| compound | case | functional | remark | result |
|---|---|---|---|---|
| β-ZrF4 (100) surface | ligand transfer F* + Ga(CH3)3 → CH3* + GaF(CH3)2, which hands CH3 to a top Zr atom (originally bonded to 6 F), 1.54 nm² supercell | transition-state theory on HSE06-D3(BJ)//r²SCAN+rVV10 | r2SCAN+rVV10 missed its lab check on barriers; a higher saddle may lie on the way; a lower path may exist; the products lie above the transition state | log10 of the rate of crossing the barrier in s⁻¹ (from the gas at 1 Torr, per free site, 250 °C) 4.4; log10 of the rate of crossing the barrier in s⁻¹ (from the gas at 1 Torr, per free site, 350 °C) 3.5; log10 of the rate constant of crossing the barrier in s⁻¹ (from the adsorbed state, 150 °C) 10.6; log10 of the rate constant of crossing the barrier in s⁻¹ (from the adsorbed state, 250 °C) 10.9; log10 of the rate constant of crossing the barrier in s⁻¹ (from the adsorbed state, 350 °C) 11.1 |
| bare Ge(100)-p(2×2), buckled-dimer reconstruction | reaction SiH2Cl2 → SiH2Cl* + Cl* (dissociative adsorption), 1.28 nm² supercell | transition-state theory on r²SCAN+rVV10 | this method missed its lab check on barriers; a barrierless path may exist | log10 of the rate of crossing the barrier in s⁻¹ (from the gas at 1 Torr, per free site, 100 °C) 2.7; log10 of the rate of crossing the barrier in s⁻¹ (from the gas at 1 Torr, per free site, 200 °C) 2.3; log10 of the rate of crossing the barrier in s⁻¹ (from the gas at 1 Torr, per free site, 300 °C) 2.0; log10 of the rate of crossing the barrier in s⁻¹ (from the gas at 1 Torr, per free site, 400 °C) 1.9; log10 of the rate constant of crossing the barrier in s⁻¹ (from the adsorbed state, 100 °C) 8.3; log10 of the rate constant of crossing the barrier in s⁻¹ (from the adsorbed state, 200 °C) 9.0 |
| hydrogen-covered silicon (111) surface | reaction GeCl2(g) + H* → GeHCl2* (insertion in a surface bond) at a surface Si atom, 1.15 nm² supercell | transition-state theory on r²SCAN+rVV10 | not checked against measurements | log10 of the rate of crossing the barrier in s⁻¹ (from the gas at 1 Torr, per free site, 400 °C) -3.8; log10 of the rate of crossing the barrier in s⁻¹ (from the gas at 1 Torr, per free site, 600 °C) -2.6; log10 of the rate of crossing the barrier in s⁻¹ (from the gas at 1 Torr, per free site, 800 °C) -1.8; log10 of the rate of crossing the barrier in s⁻¹ (from the gas at 1 Torr, per free site, 1000 °C) -1.2; log10 of the rate constant of crossing the barrier in s⁻¹ (from the adsorbed state, 400 °C) 4.5; log10 of the rate constant of crossing the barrier in s⁻¹ (from the adsorbed state, 600 °C) 6.2 |
| β-Si3N4(0001) with surface densities of 6.0 NH2/nm² and 6.0 NH/nm² | etch step (*N)2SiF2 + HCl(g) → (*N)SiClF2 + *NH (HCl breaking the Si-N back bond; once the site has reacted with 1 HF; the site also has a dative bond to *NH2), 1.50 nm² supercell | transition-state theory on rev-vdW-DF2//r²SCAN+rVV10 | r2SCAN+rVV10 missed its lab check on barriers; a higher saddle may lie on the way; a lower path may exist | log10 of the rate of crossing the barrier in s⁻¹ (from the gas at 1 Torr, per free site, 250 °C) -17.4; log10 of the rate of crossing the barrier in s⁻¹ (from the gas at 1 Torr, per free site, 600 °C) -9.6; log10 of the rate constant of crossing the barrier in s⁻¹ (from the adsorbed state, 25 °C) -35.8; log10 of the rate constant of crossing the barrier in s⁻¹ (from the adsorbed state, 250 °C) -15.1; log10 of the rate constant of crossing the barrier in s⁻¹ (from the adsorbed state, 600 °C) -4.0 |
| clean GaSb (110) facet | reaction Si2H6(g) → SiH3* + SiH3* (dissociative adsorption; SiH3 goes to the Sb atom and SiH3 to the Ga atom) at two bonded surface atoms (bare Ga and bare Sb), 1.58 nm² supercell | transition-state theory on RPBE//r²SCAN+rVV10 | r2SCAN+rVV10 missed its lab check on barriers | log10 of the rate of crossing the barrier in s⁻¹ (from the gas at 1 Torr, per free site, 400 °C) -10.6; log10 of the rate of crossing the barrier in s⁻¹ (from the gas at 1 Torr, per free site, 550 °C) -8.2; log10 of the rate of crossing the barrier in s⁻¹ (from the gas at 1 Torr, per free site, 700 °C) -6.6 |
| α-cristobalite SiO2(101) with 4.9 Cl per nm² | etch step (*O)3SiCl + H2O(g) → (*O)2SiCl(OH) + *OH (H2O breaking the Si-O back bond), 1.63 nm² cell | transition-state theory on HSE06-D3(BJ)//r²SCAN+rVV10 with a ωB97M-V cluster correction | r2SCAN+rVV10 missed its lab check on barriers | log10 of the rate of crossing the barrier in s⁻¹ (from the gas at 1 Torr, per free site, 25 °C) -18.0; log10 of the rate of crossing the barrier in s⁻¹ (from the gas at 1 Torr, per free site, 250 °C) -9.4; log10 of the rate of crossing the barrier in s⁻¹ (from the gas at 1 Torr, per free site, 600 °C) -4.6; log10 of the rate constant of crossing the barrier in s⁻¹ (from the adsorbed state, 25 °C) -11.2; log10 of the rate constant of crossing the barrier in s⁻¹ (from the adsorbed state, 250 °C) -1.7 |
| clean GaAs (110) facet | reaction H2O(g) → OH* + H* (dissociative adsorption; OH goes to the Ga atom and H to the As atom) at two bonded surface atoms (bare Ga and bare As), 1.35 nm² supercell | transition-state theory on rev-vdW-DF2//r²SCAN+rVV10 | r2SCAN+rVV10 missed its lab check on barriers | log10 of the rate of crossing the barrier in s⁻¹ (from the gas at 1 Torr, per free site, 400 °C) -1.7; log10 of the rate of crossing the barrier in s⁻¹ (from the gas at 1 Torr, per free site, 550 °C) -0.9; log10 of the rate of crossing the barrier in s⁻¹ (from the gas at 1 Torr, per free site, 700 °C) -0.3; log10 of the rate constant of crossing the barrier in s⁻¹ (from the adsorbed state, 400 °C) 3.4; log10 of the rate constant of crossing the barrier in s⁻¹ (from the adsorbed state, 550 °C) 5.2; log10 of the rate constant of crossing the barrier in s⁻¹ (from the adsorbed state, 700 °C) 6.4 |
| diamond(100)-(2×1):H, one H per dimer carbon atom | etch step (*C)2(*CH)CH + NF2(g) → (*C)2(*CH)C• + NHF2(g) (NF2• taking H), cell area 1.01 nm² | transition-state theory on rev-vdW-DF2//r²SCAN+rVV10 | r2SCAN+rVV10 missed its lab check on barriers; semilocal DFT tends to lower or remove radicals' barriers; the products lie above the transition state | log10 of the rate of crossing the barrier in s⁻¹ (from the gas at 1 Torr, per free site, 25 °C) -10.3; log10 of the rate of crossing the barrier in s⁻¹ (from the gas at 1 Torr, per free site, 250 °C) -4.9; log10 of the rate of crossing the barrier in s⁻¹ (from the gas at 1 Torr, per free site, 600 °C) -1.8; log10 of the rate constant of crossing the barrier in s⁻¹ (from the adsorbed state, 25 °C) -2.0 |